Computed values

Pt2STe (R3m), sheet, 3 layers by DFT (PBE) (remark: doubtful) => work function 4.6 eV
HfZrS2Te2, substitutional arsenic on the sulfur site (As_{S}) (next to 2 Hf and 1 Zr) in a sheet, 1 in 12 by DFT (PBE) (remark: doubtful: the k-mesh, or the interpolation on it, may be too coarse) => work function 5.0 eV
(001)-oriented MoCr2Ge6 surface (C222, orthorhombic), 20.0 Å film by DFT (PBE) (remark: doubtful) => work function 4.4 eV
(11-20)-oriented MgZnO2 surface (R-3m, rhombohedral), 4.6 Å film by DFT-LDA => work function 4.9 eV
(001)-oriented C54 TiSi2 surface (Fddd, orthorhombic), 4.3 Å film by DFT (PBEsol) => work function 4.1 eV; vs measured: TiSi2 (Fddd): work function = 3.95 eV
Ge4Se3Te, substitutional aluminum on the germanium site (Al_{Ge}) (next to 2 Se and 1 Te) in a sheet, 1 in 16 by DFT (PBEsol) (remark: doubtful) => work function 3.9 eV
(001)-oriented B27 TiSi surface, 7.4 Å film by DFT (PBE) => work function 3.8 eV
RuNiSi2 (P21), (001) surface, 4.6 Å film by DFT (PBE) => work function 4.5 eV
monoclinic Cr3Se4 (C2/m), (110) surface, 3.5 Å film by DFT (PBE) => work function 4.8 eV
(100)-oriented PdNiSi2 surface (Pmn21, orthorhombic), 6.8 Å film by DFT (PBE) => work function 4.6 eV
MoSiO4 (Cmmm), (100) surface, 9.5 Å film by DFT (PBEsol) => work function 5.9 eV
(10-11)-oriented dhcp Al surface, 7.8 Å film by DFT (PBE) => work function 4.1 eV; vs measured: Al (Fm-3m): work function = 4.41 eV